DFT results

With r²SCAN+rVV10, we obtain for C7H5NdO7S in P-1 a mean electron effective mass of 11.00 m_e.
Calculations on W2MoTe4Se2 in P-6m2 with r²SCAN+rVV10 yield a mean electron effective mass of 0.68 m_e.
With r2SCAN, we obtain for tetragonal Ca₂F₇Na₂ in P4̄m2 a mean electron effective mass of 1.70 m_e.
Calculations on triclinic C₁₉H₁₃BrO in P1̄ with r²SCAN+rVV10 yield a mean electron effective mass of 16.00 m_e.